Calculated properties

Calculations on C₂H₄ on amorphous HfO₂ with fluorine at 6.7 per nm² (0.84 intact molecules per nm²) with r2SCAN+rVV10 (remark: not checked against measurements; one small patch, and a learned potential made the glass; the surface is metastable, as it has a lower form) yield an adsorption energy (negative if bound) of -0.66 eV.

Calculations on a C atom (in C6H14O3V; bonded to 3 H and C; one of 4 alike) of the adsorbed product of the step O-H* + VO(OiPr)3 → O-VO(OiPr)2* + iPrOH on hydroxylated (0001) surface of α-Al₂O₃ with a bridging OH density of 15.3 nm⁻² (adsorbate coverage of 0.73 per nm²) with r2SCAN ΔSCF on r2SCAN+rVV10 geometries (remark: its lab check passed, but had no case like this; the product may have lower forms) yield a core-level C 1s binding energy (from the vacuum level of the adsorbate-free surface, calibrated to one measured line) of 289.71 eV.

With LAK ΔSCF on r2SCAN geometries, we obtain for an In atom (with a share of the trapped electrons; neighbours O at 2.10, 2.13, 2.15 and 2.26 Å; nearest metal In at 2.67 Å; 4.56 Å from the defect) at interstitial H (charge -1; as a hydroxyl; nearest metals In at 2.6 Å, Zn at 2.6 Å, In at 2.6 Å, In at 2.9 Å and Zn at 2.9 Å) in amorphous In-Zn mixed oxide with a molar In-to-Zn ratio of 1:1 (remark: not checked against measurements; a learned potential made the glass; metals trap two of the electrons, and in HSE06 such forms are almost never as stable as charge +1; includes a lasting rearrangement of the glass; without the cell's charged background, about 0.2 eV higher per unit of positive charge) a core-level In 3d binding-energy shift (relative to its element's mean in the defect-free film) of -0.36 eV.

With ωB97M-V/SMD//B3LYP-D4, we obtain for Si–O bond cleavage in SiF₃-OZr(OH)₃ (zirconium silicate cluster model) by HF in aqueous solution (3 added explicit waters, c(etchant) = 1 mol/L, along the associative path) (remark: this method missed its lab check; includes the metal's uptake of water; the metal may hold too few waters; forms with a further bridge, which can be much lower, were left out) an electronic energy of the third intermediate relative to the separated reactants (adduct) of -136.8 kJ/mol, an electronic energy of the fourth transition state relative to the separated reactants (H transfer) of -128.4 kJ/mol, an electronic energy of the fourth intermediate relative to the separated reactants (adduct) of -129.0 kJ/mol, an electronic energy of the fifth transition state relative to the separated reactants (Si-O breaks) of -105.9 kJ/mol and an electronic energy of the product complex relative to the separated reactants of -124.4 kJ/mol.

Calculations on an O atom (bonded to 1 In and 3 Ga; to 1 In and 2 Ga without the defect; 3.77 Å from the defect) at an O vacancy (charge +2; the missing O was bonded to 2 In and 2 Ga; nearest metals In at 1.8 Å, Ga at 2.1 Å, In at 2.2 Å, Ga at 2.6 Å and Ga at 3.4 Å) in amorphous In-Ga mixed oxide with a molar In-to-Ga ratio of 2:1 with HSE06 on r2SCAN geometries (remark: such values missed their lab check; a learned potential made the glass; includes a lasting rearrangement of the glass) yield a quadrupole coupling C_Q of ¹⁷O of 2.96 MHz.

Calculations on interstitial Mo in galena (PbS) with r2SCAN+rVV10 (remark: the spin is unsure; a lower state may be missing) yield a unpaired electrons (charge +4) of 2, a unpaired electrons (charge +3) of 3, a unpaired electrons (charge +2) of 4, a unpaired electrons (charge +1) of 5, a local moment on the Mo atom (charge +4, in its PAW sphere) of 1.49 μB and a local moment on the Mo atom (charge +3, in its PAW sphere) of 2.06 μB.

With ωB97M-V//r2SCAN+rVV10, we obtain for the reaction O-Sb(NMe2)2* + H2O → O-Sb(NMe2)(OH)* + HNMe2 (co-reactant's ligand exchange; following O-H* + Sb(NMe2)3 → O-Sb(NMe2)2* + HNMe2; the grafted Sb is bonded to one O of the surface) on alpha-cristobalite SiO₂ (101) surface, single silanol coverage 4.9 /nm² (1.63 nm² surface cell) (remark: r2SCAN+rVV10 missed its lab check on barriers; a higher saddle may lie on the way; other bonds change too; the saddle covers only a later part of the step) an overall barrier (largest rise from any state to a later one, desorption included) of 0.52 eV.

Calculations on an O atom (bonded to 2 Ga and 2 Zn; 2.88 Å from the defect) at interstitial H (charge -1; as a hydroxyl; nearest metals Zn at 2.5 Å, Zn at 2.6 Å, Zn at 3.0 Å, Ga at 3.0 Å and Zn at 3.2 Å) in amorphous Ga-Zn mixed oxide with a molar Ga-to-Zn ratio of 1:1 with HSE06 on r2SCAN geometries (remark: such values missed their lab check; a learned potential made the glass; metals trap two of the electrons) yield a quadrupole coupling C_Q of ¹⁷O of -3.98 MHz.

Calculations on an O atom (bonded to 3 Ga; 3.27 Å from the defect) at interstitial H (charge -1; as H on metal; nearest metals Ga at 1.6 Å, Ga at 2.0 Å, Ga at 3.1 Å, Ga at 3.6 Å and Ga at 3.6 Å) in Ga₂O₃ in the amorphous phase with r²SCAN (remark: such values missed their lab check; a learned potential made the glass; usually not the lowest form at this charge) yield a quadrupole coupling C_Q of ¹⁷O of 5.95 MHz and a field-gradient asymmetry η of 0.26.

With binary-encounter-Bethe (BEB) theory on G0W0 levels//ωB97X-D3(BJ), we obtain for gaseous Zr(NEt2)2 (name: bis(diethylamido)zirconium) (remark: not checked against measurements; a ground state's spin is unsure; spin-contaminated) a total electron-impact ionization cross section at 50 eV of 35.1 Å², a total electron-impact ionization cross section at 70 eV of 36.3 Å², a total electron-impact ionization cross section at 100 eV of 34.8 Å², a total electron-impact ionization cross section at 200 eV of 27.0 Å², a total electron-impact ionization cross section at 500 eV of 15.6 Å² and a total electron-impact ionization cross section at 1000 eV of 9.41 Å².

Calculations on a Zn atom (bonded to 4 O; 2.39 Å from the defect) (the lower in shift of 2 such) at interstitial H (charge -1; as a hydroxyl; nearest metals Zn at 2.4 Å, Zn at 2.4 Å, Zn at 2.4 Å, Zn at 2.7 Å and Ga at 2.9 Å) in amorphous Ga-Zn mixed oxide with a molar Ga-to-Zn ratio of 1:2 with r²SCAN (remark: not checked against measurements; a learned potential made the glass; it may ionize in a larger cell; metals trap two of the electrons, and in HSE06 such forms are almost never as stable as charge +1; includes a lasting rearrangement of the glass; without the cell's charged background, about 0.2 eV higher per unit of positive charge; with the core hole its sign may differ) yield an initial-state Zn 1s binding-energy shift (relative to its element's mean in the defect-free film) of -0.59 eV and an initial-state Zn 1s binding-energy shift (relative to the same atom without the defect) of 0.05 eV.

Calculations on a free-standing (0001) film of 6 cation layers cut from wurtzite (P63mc) AlN (2×2 cell, with 1 × (OH⁻ added on the positive face and H⁺ added on the negative face) per 33 Å² cell) with r2SCAN+rVV10 (remark: not checked against measurements; it may have no barrier to the lower form; only metastable) yield a mean bond length of O bound to 4 cations (inside the film) of 1.92 Å and a mean Bader charge of O bound to 4 cations (inside the film) of -1.75 e.